rev-vdW-DF2 run on bare Rh(111) surface, ordered monolayer of the carboxylic acid C13H23F3O2 (R-COOH → RCOO* + ½ H2, R = 12,12,12-trifluorododecyl), coverage 3.22 molecules nm⁻², 1 per surface cell finished: n(gauche) for the tail bonds = 0 per cell, average number of bonds to the surface = 2 per molecule, average O–Rh bond length (molecule–surface) = 2.08 Å
DFT (PBEsol) run on clean GaN(10-10) slab, band of the torsion of CH3 bonded to N (mixed with the skeletal bend at Ga bonded to four N; motion of the slab's own bonds; one mode per cell) at the reacting site after the step SiMe3(NMe2) → SiMe3* + NMe2*, cell covering 1.0 square nanometres (remark: not checked against measurements; the product may have lower forms; less sure, as it couples to atoms that were held; rough, from few k-points) finished: IR intensity per cell summed over both in-plane directions = 25 km/mol
HSE06 hybrid DFT run on monoclinic HfO2, Lu–S defect pair (Lu_Hf–S_O), charge 0, spin 1/2, on the O site with 3 Hf at a mean 2.08 Å, about C1 symmetry, nucleus: Lu with 6 O at 2.14 to 2.31 Å and 1 S at 2.89 Å, part of the defect, 2.89 Å from the atom with the most spin (remark: this charge is never the stable one; the isotropic part lacks core polarization) finished: ¹⁷⁵Lu isotropic hyperfine coupling constant A_iso = 18.2 MHz, anisotropic ¹⁷⁵Lu hyperfine constant b (A∥ = a + 2b) = 8.66 MHz
optB88-vdW//rev-vdW-DF2 run on reaction Al(iPr-amd)Cl2* → AlCl2* + iPr-amd* on Al/Cu-terminated η2-CuAl(001) (axes b < c < a), iPr-amd: N,N'-diisopropylacetamidinate (remark: this method puts whole depositions too far uphill) finished: energy of reaction with all species adsorbed separately = -0.11 eV
r2SCAN meta-GGA run on amorphous In-Ga-Zn oxide (In:Ga:Zn = 2:1:2), Zn atom (bonded to 3 O and 2 H; to 4 O without the defect; 1.66 Å from the defect) at an O vacancy holding two H (charge 0; as two H on metals; the missing O was bonded to 2 In and 1 Zn; nearest metals Zn at 2.0 Å, In at 2.1 Å, Zn at 2.9 Å, In at 3.1 Å and Zn at 3.4 Å) (remark: such values missed their lab check; a learned potential made the glass; includes a lasting rearrangement of the glass) finished: nuclear quadrupole coupling constant C_Q of ⁶⁷Zn = 15.1 MHz, asymmetry ηQ of the quadrupole coupling tensor = 0.56
r2SCAN ΔSCF on r2SCAN+rVV10 geometries run on β-Si3N4(0001) surface with 6.0 OH and 6.0 NH groups per nm², Al atom (bonded to 3 Cl, and to O of the surface) of intact adsorbed AlCl3, 0.67 nm⁻² coverage (remark: not checked against measurements; the surface is metastable, as it has a lower form; a bond of the surface opens) finished: Al 2p3/2 core-level shift with respect to Al bound to 3 Cl atoms in gaseous AlCl3 = -2.28 eV, Al 2p3/2 initial-state shift vs. Al bound to 3 Cl in AlCl3(g) = -1.24 eV, final-state component ΔE_final of the Al 2p3/2 shift from Al bonded to 3 Cl in AlCl3 gas = -1.04 eV
HSE06 hybrid DFT run on C interstitial (C_i) near the interface, nitrided SiO2 on 4H-SiC polar faces, 5.6 Å into the amorphous SiO2 from interface 2, the C face, (000-1), of 4H-SiC against nitrided SiO2, bonded to 2 O + 1 Si at charge +2, bonded to 1 O + 2 Si at charge -2 (remark: one site in one model; its rebonding leaves an atom further out short of a bond; involves a charge that breaks a bond of the interface's own; the defect moves or rebonds away from this site) finished: total spin moment in charge state -1 = 1 μB, length of the shortest bond formed by the C atom, with O, charge state -1 = 1.124 Å, partial charge of the carbon atom from intrinsic atomic orbitals, charge state -1 = 0.22 e, Hirshfeld spin on the main spin-bearing atom, Si, q = -1 = 0.61 μB
r2SCAN meta-GGA run on an As vacancy with added F near the interface of Al2O3 on As-terminated GaAs(001), 0.7 Å into the GaAs from interface 1, the upper As-terminated (001) face of GaAs against Al2O3 (remark: one site in one model; includes a wider rearrangement of the stack; the defect moves or rebonds away from this site; its depth differs with its charge; not checked against measurements) finished: passivation reaction energy relative to F2 molecules, with the Fermi level at GaAs midgap (negative if exothermic) = -5.56 eV, HF-based passivation reaction energy with 1/2 H2 by-product (negative if exothermic), Fermi energy at mid-gap of GaAs = -2.74 eV
PBEsol ΔSCF on HSE06 geometries run on amorphous HfO2 on amorphous Al2O3, O atom (bonded to 4 Hf at 2.11 to 2.59 Å; 4.5 Å from the defect's centre; 3.4 Å into the amorphous HfO2 from the other interface) at an O vacancy (charge +1; spin moment 1 μB; 4.1 Å into the amorphous HfO2 from the interface) in a stack (remark: atoms' shifts narrowly missed their lab check; one small model of the interface; the mean of any spin-split line; includes a wider rearrangement of the stack) finished: ΔBE (O 1s, same atom, with defect minus without) = 0.19 eV
r2SCAN meta-GGA run on hexagonal La2O3 (P-3m1), Cr on La's site, charge +3 finished: Bader partial charge q on one lanthanum atom lying 3.6 Å from the defect center = 2.09 e, average net Bader charge of 3 lanthanum atoms at a distance of 4.0 Å from the defect centre = 2.11 e, average net Bader charge of 2 lanthanum atoms at a distance of 4.1 Å from the defect centre = 2.11 e, Bader partial charge q on one oxygen atom lying 4.4 Å from the defect center = -1.43 e
PBEsol ΔSCF on HSE06 geometries run on HfO2 on InGa3Zn2O8 (both amorphous), O atom (bonded to 3 Hf at 2.05 to 2.21 Å; 3.1 Å from the defect's centre; 3.4 Å into the amorphous HfO2 from the interface) at an O vacancy with added 2 F (charge 0; 1.4 Å into the amorphous HfO2 from the interface) in a stack (remark: atoms' shifts narrowly missed their lab check; one small model of the interface; includes a wider rearrangement of the stack) finished: ΔBE (O 1s, same atom, with defect minus without) = -0.55 eV, initial-state contribution to the O 1s core-level shift relative to the same atom without the defect = -0.49 eV, final-state term of ΔEB(O 1s) relative to the same atom in the defect-free model = -0.06 eV
r2SCAN+rVV10 run on (V_N + H) complex near the h-BN/monolayer-MoS2 interface, 1.8 Å into the h-BN from interface 1 (remark: one site in one model; its depth differs with its charge; this method missed its lab check) finished: B–H separation at charge state 0 = 1.194 Å, ωe of the B-H stretch, charge state 0 = 2564 cm-1, anharmonic B-H stretch vibration wavenumber, q = 0 = 2456 cm-1, harmonic B-D stretch wavenumber at charge state 0 = 1889 cm-1, anharmonic stretch wavenumber of the B-D bond, charge 0 = 1831 cm-1